Simulation summary

1. amorphous InGaZnO4 of low density (5.24 g/cm³), O atom (bonded to 2 In and 1 Ga; 2.75 Å from the defect) at interstitial H (charge -1; as H on metal; nearest metals Zn at 1.6 Å, In at 2.0 Å, Ga at 2.9 Å, Ga at 3.1 Å and In at 3.3 Å): LAK on r²SCAN geometries (remark: such values missed their lab check; a learned potential made the glass; usually not the lowest form at this charge) quadrupole coupling C_Q of ¹⁷O 4.39 MHz
2. amorphous SiO2 with 4.1 OH per nm², etch step (*O)3SiF + CH3F(g) → (*O)2SiF2 + *OCH3 (CH3F breaking the Si-O back bond), at the Si that starts bonded to F at 1.58, O at 1.60, O at 1.61 and O at 1.63 Å, whose 1.63 Å bond breaks, 1.45 nm² cell: RPBE//r²SCAN+rVV10 (remark: not checked against measurements; one patch of a glass that a learned potential made; one site of one small amorphous model; the reference surface relaxed to a lower form; the surface is metastable, as it has a lower form) adsorption energy before reaction (negative if bound) 0.15 eV, reaction energy (from the separated reactants to the product) -1.11 eV
3. OH-terminated amorphous HfO2 (6.7 OH nm⁻²), reaction Ru(tmm)(CO)3 → Ru(tmm)(CO)2* + CO (Ru(tmm)(CO)3 = tricarbonyl(trimethylenemethane)ruthenium), 1.19 nm² cell: optB88-vdW//r²SCAN+rVV10 (remark: r2SCAN+rVV10 missed its lab check on barriers; one patch of a glass that a learned potential made) activation barrier (from the adsorbed state) 1.52 eV, transition-state energy (relative to the separated reactants) 0.57 eV